Simulation summary

Calculations on dissociative electron attachment to gas-phase CH$_2$CHO yielding CHCHO⁻ + H (parent molecule: vinoxy radical) with ωB97M-V//ωB97X-D3(BJ) (remark: not checked against measurements) yield an E$_{th}$ (thermochemical, 0 K) of 2.94 eV.
With r²SCAN, we obtain for baddeleyite-type (P21/c) Hf$_{0.75}$Zr$_{0.25}$O$_2$ with 4.69% of O sites left empty and no charge compensation of the vacancies (σ = 0, single SQS configuration, Hf$_{24}$Zr$_8$O$_{61}$) (remark: not checked against measurements) a min(a$_{pc}$, b$_{pc}$, c$_{pc}$) of 5.117 Å, an intermediate edge length of the pseudocubic cell of 5.195 Å and a longest pseudocubic lattice constant of 5.278 Å.